Calculated properties

With r2SCAN, we obtain for Sr$_{2}$ZnO$_{3}$ [C2/c] a D$_{calc}$ of 5.30 g/cm3, a formation energy ΔE$_{cp}$ relative to the most competing phases of 10 meV per atom and a cohesive energy (E$_{coh}$) of 4.79 eV atom⁻¹. With r2SCAN, we obtain for CuNi$_{2}$O$_{4}$ [I4$_{1}$/amd] a D$_{calc}$ of 6.09 g/cm3, a formation energy ΔE$_{cp}$ relative to the most competing phases of -16 meV per atom, a cohesive energy (E$_{coh}$) of 4.51 eV atom⁻¹ and a Fermi-level density of states of 0.48 per eV per atom. Calculations on SrCaCd4 [Imm2] with r2SCAN yield a D$_{calc}$ of 5.79 g/cm3, a formation energy ΔE$_{cp}$ relative to the most competing phases of 7 meV per atom, a cohesive energy (E$_{coh}$) of 1.73 eV atom⁻¹ and a Fermi-level density of states of 0.57 per eV per atom. Calculations on NbSb$_{2}$ [C2/m] with HSE06 yield a D$_{calc}$ of 8.33 g/cm3 and a formation energy ΔE$_{cp}$ relative to the most competing phases of -132 meV per atom. Experimentally, NbSb2 (C2/m) has a density of 8.22 g/cm³ (monoclinic).